BPSG oxide with atomic ratios B/Si = 3/14 and P/Si = 2/14 (simulation cell Si28B6P4O75), reaction P-O + NH3 → P-NH2 + H-O of one molecule with one P-O bond, single representative site, bond length 1.57 Å, bond angle 138° at the leaving O, nearest neighbors 4 O for the attacked P and 1 P and 1 Si for the leaving O by PBE0-D3(BJ) on r2SCAN+rVV10 geometries (remark: not checked against measurements; the glass is a bond-switching model; other bonds change too) -> ΔE(free molecule + empty glass → pre-reaction complex) -0.47 eV
gaseous MoH(BH2O)Cl3 by ωB97M-V//ωB97X-V -> spin multiplicity of the ground state 2
InGaZnO4 with an amorphous structure, Zn atom (bonded to 5 O; 3.13 Å from the defect) at interstitial H (charge +1; as a hydroxyl; nearest metals Ga at 2.5 Å, Ga at 2.6 Å, In at 2.6 Å, Ga at 2.9 Å and Zn at 3.1 Å) by DFT (r2SCAN) (remark: not checked against measurements; a learned potential made the glass; without the cell's charged background, about 0.2 eV higher per unit of positive charge; with the core hole its sign may differ) -> ΔEB(Zn 1s, initial state) with respect to the pristine-film Zn average 0.34 eV, initial-state Zn 1s core-level binding energy shift relative to the same atom in the defect-free structure 0.17 eV
a regular O atom near the interface of amorphous HfO2 on amorphous In2O3, 0.3 Å into the amorphous In2O3 from interface 2, total charge +1, reaction: O-H → H on another O, sought towards the channel's middle by HISS + transition-state theory with a kT/h prefactor (remark: one path at one site in one model; not checked against measurements) -> log10 of the forward rate constant (s⁻¹) from the ZPE-corrected barrier at 125 °C 8.2, log10 of the forward rate constant (s⁻¹) from the ZPE-corrected barrier at 400 °C 10.3, log10 of the ZPE-corrected reverse rate constant in s⁻¹ at 125 °C 5.8, log10 of the ZPE-corrected reverse rate constant in s⁻¹ at 400 °C 8.9
reaction C6H6* → cyclo[CCHCHCHCHCH]* + H* on N/Ti-terminated TiN(100) by RPBE//rev-vdW-DF2 (remark: the reactant is unbound in this method, so this means little) -> energy barrier for the surface reaction from the adsorbed initial state 1.31 eV
Pd [Fm-3m], C at a vacancy trap site, C adjacent to 5 Pd by DFT (r2SCAN) (remark: run without spin, though r2SCAN would give the crystal moments) -> Bader charge on C -0.29 e, QTAIM atomic basin volume of C 7.9 Å3
H2O2 oxidation of the Ge–Ge linkage of Ge(GeH3)2F-GeH3 (a molecular model of germanium) in water, 3 extra explicit H2O, [etchant] = 1 M, multistep oxidation pathway by ωB97M-V/SMD//B3LYP-D4 (remark: this method missed its lab check; the change with temperature is unreliable; ωB97M-V's barriers for Ge and SiGe are far above those from measured etch rates) -> activation free energy at 80 °C (largest rise from the reactants or any earlier minimum) 144.0 kJ mol⁻¹, common logarithm of the transition-state theory (TST) rate per bond per second in 1 molar etchant at 80 °C -8.4
alpha-quartz O2Si [P3221], copper–boron defect pair (Cu_i–B_Si), charge -1, spin 1/2, about C2 symmetry, nucleus: O with 2 Si at 1.60 to 1.71 Å, 2.57 Å from the atom with the most spin, mean of 2 alike by DD-PBE0 on HSE06 geometries (remark: this charge is never the stable one) -> isotropic part of the ¹⁷O hyperfine tensor -127 MHz, ¹⁷O dipolar hyperfine coupling T (A∥ = a_iso + 2T) -24.2 MHz, ¹⁷O nuclear quadrupole coupling e²Qq/h -4.65 MHz, net unpaired spin inside the atomic Voronoi polyhedron 0.151 electrons
freestanding (010)-oriented HfO2 thin film 6 cation layers thick, cut from the ferroelectric orthorhombic Pca2_1 phase, c as the polar axis, uptake of 2 HCl per surface in a 26 Å² cell by r2SCAN+rVV10 (remark: not checked against measurements) -> average net cation charge from Bader analysis in cation layer 1 from the surface, mean of both surfaces 2.62 e, average net cation charge from Bader analysis in cation layer 2 from the surface, mean of both surfaces 2.66 e, average net cation charge from Bader analysis in cation layer 3 from the surface, mean of both surfaces 2.66 e
isolated system of one neutral vanadium atom and one neutral lead atom, lowest-lying state found, unrestricted orbitals by scalar-relativistic r2SCAN -> net unpaired electron count at an internuclear distance of 0.3 Å 1, net unpaired electron count at an internuclear distance of 0.35 Å 1, net unpaired electron count at an internuclear distance of 0.4 Å 1, net unpaired electron count at an internuclear distance of 0.45 Å 1, net unpaired electron count at an internuclear distance of 0.5 Å 1, net unpaired electron count at an internuclear distance of 0.6 Å 1
NH2/H-terminated Si(100)-(2×1) (one of each per dimer, all NH2 on the same side of the dimer row), O atom (bonded to 2 Si of the surface) of reacted MoO2Cl2 (split into Cl2MoO (on N) and O (on Si)), coverage = 0.85/nm2 by r2SCAN on r2SCAN+rVV10 geometries (remark: other products may be lower) -> Q_Bader of O (ground state) -1.64 e, atoms-in-molecules (AIM) charge on O with the core vacancy present and its charge counted -0.98 e, ΔN_Bader of the adsorbate (core-hole state minus ground state, overestimates charge transfer) 0.20
bare Pt(111), one impact of a neutral 6.8 eV Xe atom, incident at 30° from the normal, on a line that passes 0.83 Å from Pt at the top and 1.94 Å from Pt at the top, slab at 0 K, depths below the host's highest atom, negative above it by r2SCAN molecular dynamics (remark: one trajectory, not a mean) -> projectile kinetic energy at 126.4 fs 1.50 eV, projectile kinetic energy at 162.4 fs 2.16 eV, projectile kinetic energy at 198.4 fs 2.40 eV, projectile kinetic energy at 234.4 fs 2.41 eV, projectile kinetic energy at 270.4 fs 2.36 eV, projectile kinetic energy at 306.4 fs 2.32 eV
fragmentation of an isolated AsO(OH)2 molecule into AsO(OH)⁻ and OH upon electron attachment by PBE0-D3(BJ)//ωB97X-D3(BJ) (remark: not checked against measurements) -> minimum energy thermochemically required for the reaction at 0 K 0.64 eV
Σ43 (335)[1-10] symmetric tilt grain boundary in rock-salt ZrN by DFT-PBEsol (remark: not checked against measurements) -> GB energy 2.496 J/m^2
regular C-C bond with added 2 H near the interface of SiO2 on the polar faces of 4H-SiC (model 4), interface 1 (SiO2 on the silicon face, (0001), of 4H-SiC), 1.1 Å into the 4H-SiC by hybrid DFT (HSE06) (remark: one site in one model; shallow levels aren't counted; the defect moves or rebonds away from this site) -> equilibrium defect charge at EF − EV = 0, referenced to the 4H-SiC valence band 2 e, stable charge q for a Fermi energy at the 4H-SiC conduction-band edge 0.00 e
Ni4ZnZr [F-43m], r2SCAN-relaxed structure by r2SCAN+SOC + Boltzmann transport with a constant mean free path (remark: the same calculation in r2SCAN missed its lab check) -> apparent carrier conc. n_Hall at 295 K (from magnitude of avg. RH) 2.16 ×10²² cm⁻³, μH/λ at 295 K (mean free path λ in nm) 1.71 cm²/Vs
Al [Fm-3m], substitutional ruthenium dopant by DFT (r2SCAN) -> defect relaxation volume (216-site supercell) -8.0 Å3, d_min(defect–Al) 2.75 Å
Si2Ti [Cmcm], fluorine diffusing interstitially by PBEsol on rescaled r2SCAN geometries (remark: not checked against measurements) -> migration energy Em within the (010) plane excluding ZPE 0.39 eV, diffusion barrier in the (010) plane with r2SCAN zero-point correction 0.38 eV
pristine Cu(111), reaction C5HF6O2* + H2 → Hhfac + H* at a full inhibitor layer of hexafluoroacetylacetone (enol) (bound by Hhfac → C5HO2F6* + ½ H2; 2.7 per nm²), surface cell area 1.48 nm² by r2SCAN+rVV10 -> H–O separation at the saddle point for the bond that forms 1.23 Å, interatomic H–H distance at the TS for a bond that breaks 1.02 Å, smallest of the 4 scissile oxygen–copper bond distances at the transition state 2.16 Å, longest oxygen–copper distance in the transition state among the 4 such bonds broken in the reaction 3.04 Å, lower limit of the transition-state imaginary frequency 1068 1/cm, ZPE contribution to the energy of the transition state measured from the separated reactants 0.07 eV
the aqueous cleavage of the Si-Si bond of Si(SiH3)2(OH)-SiH3 (a cluster model of silicon) by water, 6 further explicit waters, in pure water, associative path by ωB97M-V/SMD//B3LYP-D4 (remark: this method missed its lab check) -> Gibbs free energy of association of the separated reactants into the reactant complex at 25 °C 13.8 kJ mol⁻¹, free energy of activation from the separated reactants to the first transition state at 25 °C (Si–O bond formation with 2 hydrogen transfers) 92.7 kJ mol⁻¹, G(first intermediate, adduct) − G(separated reactants) at 25 °C 90.5 kJ mol⁻¹, G(TS2) − G(separated reactants) for Si–Si cleavage with H transfer at 25 °C 95.4 kJ mol⁻¹, free energy of intermediate 2, with the bond cleaved and a new group on the centre, relative to the isolated reactants at 25 °C 84.4 kJ mol⁻¹, ΔG(separated reactants → product complex) at 25 °C -75.2 kJ mol⁻¹
the gas-phase reaction Nb(NtBu)(NEt2)3 + H2 → Nb(NtBu)H(NEt2)2 + HNEt2 by transition-state theory on PBE0-D3(BJ) (remark: not checked against measurements) -> log10 k_eff (s⁻¹) per molecule at 100 Pa co-reactant pressure and 200 °C -8.1, log10 k_eff (s⁻¹) per molecule at 100 Pa co-reactant pressure and 300 °C -6.1, log10 k_eff (s⁻¹) per molecule at 100 Pa co-reactant pressure and 400 °C -4.7
isolated system of one neutral argon atom and one neutral lanthanum atom, most stable electronic state found, plus sign indicates excess positive charge on the La side by scalar-relativistic r2SCAN -> μ(R = 0.25 Å) -0.72 D, μ(R = 0.3 Å) 0.71 D, μ(R = 0.35 Å) -0.41 D, μ(R = 0.4 Å) -3.28 D, μ(R = 0.45 Å) -5.15 D, μ(R = 0.5 Å) -1.07 D
gas-phase reaction Ta2I10 → 2 TaI5 by PBE0-D3(BJ) (remark: not checked against measurements) -> reaction enthalpy for dissociation at 298 K 76.1 kJ mol⁻¹, ΔrS(298 K, 1 bar) 205 J/(mol K)
CaSi2 [R-3m], jump of one matrix silicon atom into an adjacent vacant silicon site, 3.87 Å hop between symmetry-equivalent Si sites (Wyckoff 6c, shortest bond Si–Si 2.43 Å), jump vector (0, 1, 0) in fractional coordinates by LAK + a wind-force scattering model (remark: the same calculation in r2SCAN missed its lab check; the scattering model may not suit this case; may be far off, as the crystal has few carriers; the jump passes through an intermediate minimum) -> K (= Z*w·ρ, j ∥ jump direction, negative along the electron flow) -161 μΩ-cm
Co(0001) with adsorbed HI by optB88-vdW//rev-vdW-DF2 (remark: the same calculation in rev-vdW-DF2 missed its lab check) -> adsorption energy (negative values indicate binding) -0.57 eV
bare wurtzite ZnO(10-10), reaction Zn* + WF6(g) → [1 W in Zn's place, with 4 F adsorbed]* + ZnF2(g) at a top Zn atom (originally bonded to 3 O), 1.34 nm² cell by ωB97M-V//r2SCAN+rVV10 (remark: not checked against measurements) -> conversion reaction energy -1.04 eV
AlN(0001) surface terminated by NH2 on three quarters of the top Al and by NH3 on the remaining quarter, acetylacetone (enol) adsorbed, 1.00 nm² supercell, gas pressure 10 Pa by transition-state theory on rev-vdW-DF2//r2SCAN+rVV10 (remark: not checked against measurements; the polar slab has an unscreened field) -> log10 of the fractional coverage of physisorbed or chemisorbed intact molecules in equilibrium with the gas at 250 °C, not counting reactions -8.4
substitutional N at the O site in a-InGaZnO with In:Ga:Zn = 3:1:2, at an O site originally bonded to Zn at 1.94 Å, Ga at 1.95 Å, Zn at 2.06 Å, In at 2.24 Å, Fermi level at the conduction band minimum, against ½N2 and ½O2 by HISS (remark: a learned potential made the glass; not checked against measurements, and a related check on crystals missed; a single hole may be bound too weakly; one site in one model; may include the glass's own relaxation) -> energy of formation for charge state 0 4.85 eV
CMo2 [Pbcn], hydrogen diffusing interstitially, highest saddle point on the [001] migration path, H adjacent to 3 Mo and 1 C by DFT (r2SCAN) -> lower vibrational energy ħω of H perpendicular to the migration path (host atoms fixed) 175 meV, higher vibrational energy ħω of H perpendicular to the migration path (host atoms fixed) 244 meV
an O vacancy near the interface of monoclinic HfO2(001) on amorphous SiO2, 1.7 Å into the monoclinic HfO2 from interface 2, at a site bonded to 3 Hf by hybrid DFT (HSE06) (remark: one site in one model; this method missed its lab check) -> isotropic 177Hf hyperfine parameter at the most spin-polarized atom in charge state +1 151.5 MHz
P on Si's site with added H near the interface of HfO2/SiO2 on Si0.75Ge0.25(001) strained to Si, interface 1 (upper (001) face of Si0.75Ge0.25 under SiO2), 3.1 Å into Si0.75Ge0.25 by HISS (remark: one site in one model; the passivant doesn't stay bonded at the defect; not checked against measurements) -> H BE w.r.t. isolated atom (Fermi level at Si0.75Ge0.25 VB maximum, positive = bound) 0.96 eV, binding energy relative to an isolated H atom with the Fermi level at midgap of Si0.75Ge0.25 (positive = bound) 1.54 eV, Eb vs. free H atom (EF = Ec of Si0.75Ge0.25, > 0 if bound) 2.12 eV
isolated system of one neutral titanium atom and one neutral rhodium atom, b = 0 trajectory on the lowest electronic state found, as a function of relative translational energy by scalar-relativistic PBE0 (remark: not checked against measurements) -> distance of closest approach r0 at E = 1 eV 1.535 Å, distance of closest approach r0 at E = 3 eV 1.488 Å, distance of closest approach r0 at E = 10 eV 1.378 Å, distance of closest approach r0 at E = 30 eV 1.220 Å, distance of closest approach r0 at E = 100 eV 1.003 Å, distance of closest approach r0 at E = 300 eV 0.799 Å